initially bare amorphous HfO2, then modified (added HF: 10.0 per nm²), recoil ejection of HF from the surface, kick along the outward normal to the group HF as a whole, which has 1 F-Hf bond to the surface and whose F lies 1.84 Å below the highest atom, 1.19 nm² cell at 0 K / r2SCAN molecular dynamics (remark: not checked against measurements; may be off, as the trajectory didn't conserve energy well; a learned potential made the glass; the threshold for a recoil of one of its atoms alone could be quite different) / minimum recoil kinetic energy needed to escape the surface 1.52 eV / threshold recoil energy divided by the unrelaxed removal energy 0.92
a single C adatom on Re(0001) / r2SCAN+rVV10 (remark: not checked against measurements) / ΔE$_{ads}$ from the free atom (negative = exothermic) -7.711 eV
amorphous 4:1:1 indium-gallium-zinc oxide, In atom (with a share of the trapped electrons; neighbours O at 2.09, 2.11 and 2.15 Å; nearest metal In at 2.85 Å; 3.78 Å from the defect) at interstitial H (charge -1; as a hydroxyl; nearest metals Ga at 2.4 Å, In at 2.7 Å, In at 2.7 Å, In at 2.9 Å and In at 3.1 Å) / r2SCAN ΔSCF (remark: not checked against measurements; a learned potential made the glass; metals trap two of the electrons, and in HSE06 such forms are almost never as stable as charge +1; includes a lasting rearrangement of the glass; without the cell's charged background, about 0.2 eV higher per unit of positive charge) / In 3d binding energy relative to the average for indium in the defect-free film 0.50 eV
non-crystalline In-Zn oxide of metal composition In:Zn = 5:1, O atom (bonded to 4 In at 2.06 to 2.42 Å), undefected host, quenched structure no. 6 / DFT-r2SCAN (remark: such values missed their lab check; a learned potential made the glass) / electric quadrupole coupling constant C_Q of the O-17 nucleus 3.36 MHz / electric field gradient asymmetry parameter 0.53
sphalerite zinc telluride, interstitial H, q = -1, defect density 1×10²⁰ cm⁻³, RTA at 300 K, without phonon-carrier scattering / PBEsol (partly with r2SCAN force constants) + T-matrix and Boltzmann transport (remark: the same calculation in r2SCAN missed its lab check on dopants that give free carriers; the defect's scattering is probably a little low; rough, as an atom is too loosely held to be harmonic) / ν at 50% cumulative κ$_L$ 1.0 THz / phonon mean free path (MFP) at which cumulative κ reaches 50% of the total 91 nm
α-cristobalite SiO$_2$(101) surface with 4.9 single silanol groups/nm², reaction O-H* + AsCl3 → O-AsCl2* + HCl (first ligand exchange), lateral cell size 1.63 nm² / transition-state theory on HSE06-D3(BJ)//r2SCAN+rVV10 (remark: r2SCAN+rVV10 missed its lab check on barriers) / common logarithm of the reaction rate in s⁻¹ per open site under 1 Torr of reactant gas at 100 °C -5.0 / common logarithm of the reaction rate in s⁻¹ per open site under 1 Torr of reactant gas at 200 °C -3.9 / common logarithm of the reaction rate in s⁻¹ per open site under 1 Torr of reactant gas at 300 °C -3.2 / common logarithm of the reaction rate in s⁻¹ per open site under 1 Torr of reactant gas at 400 °C -2.6 / log10(k/s⁻¹) from the adsorbed state at 100 °C -1.4 / log10(k/s⁻¹) from the adsorbed state at 200 °C 1.4
HfN (hafnium nitride) (space group Fm$\bar{3}$m), freestanding 0.39 nm thick membrane with (111) surface orientation, made, 3-atomic-layer slab, Hf termination on both surfaces, 300 K, current ∥ [1$\bar{2}$1] / PBEsol on rescaled r2SCAN geometries (remark: not checked against measurements) / width-normalized ballistic conductance at ΔE$_F$ = -0.2 eV 8.51 G₀/nm / width-normalized ballistic conductance at ΔE$_F$ = -0.1 eV 7.67 G₀/nm / width-normalized ballistic conductance at ΔE$_F$ = +0.1 eV 6.58 G₀/nm / width-normalized ballistic conductance at ΔE$_F$ = +0.2 eV 5.41 G₀/nm
amorphous InGaZnO4 (cooled at 3 K/ps), O atom (neighbours Ga at 1.84 Å (which has 4 O), Ga at 1.85 Å (4 O), Zn at 2.06 Å (5 O); H at 2.27 Å; 2.27 Å from the defect) at an O vacancy with one H 2.9 Å away (charge -1; as H on metal; the missing O was bonded to 3 In; the metals nearest to the vacant site are In at 1.9 Å, In at 1.9 Å, In at 2.0 Å, Zn at 2.9 Å and Ga at 3.5 Å) / LAK on r2SCAN geometries (remark: such values missed their lab check; a learned potential made the glass; metals trap two of the electrons, and in HSE06 such forms are almost never as stable as charge +1; includes a lasting rearrangement of the glass) / electric quadrupole coupling constant C_Q of the O-17 nucleus -3.45 MHz / electric field gradient asymmetry parameter 0.67